Calculated properties

Calculations on CuNiMnIn (space group P4/mmm) (2 + 2 superlattice) with PBEsol yield a formation energy from the elements of 0.00 eV/atom. Calculations on ordered Sn₀.₅Si₀.₅ (space group R3̄m, rhombohedral) with PBE yield an atomic volume of 27.8 Å3/atom. Calculations on an isolated sheet of WSeTe (2L, θ = 180°, Te atop Se) with rev-vdW-DF2 yield a computed energy gap of 0.82 eV. Calculations on ScInAlGaO6 (space group R3) (1 + 1 superlattice) with PBE yield an atomic volume of 10.8 Å3/atom. With PBE, we obtain for Na2Bi2S3Te (space group Cm) a unit-cell parameter a of 14.28 angstrom, a length of lattice vector b of 4.176 angstrom, a c of 7.258 angstrom, a mass density of 5.350 g/cm^3, a mean nearest-neighbour distance of 2.869 angstrom and a lattice angle β of the conventional cell of 99.49 °. Calculations on SiC₃ (space group P4̄m2, tetragonal) with HSE06@PBE yield a computed energy gap of 2.32 eV. Calculations on Y2Al2SiGe (space group Amm2) (1 + 1 superlattice) with PBE yield a mass density of 4.583 g/cm^3, a mean nearest-neighbour distance of 2.768 angstrom, a unit-cell parameter a of 5.746 angstrom, a length of lattice vector b of 4.038 angstrom, a c of 10.38 angstrom and a mean Si–neighbor distance (9 nearest neighbors) of 2.850 angstrom. Calculations on an isolated sheet of Bi₂SeTe₂ (bilayer, 0° twist, Te atop Te) with PBE+D3(BJ) (remark: doubtful) yield a VBM depth below vacuum of 5.60 eV.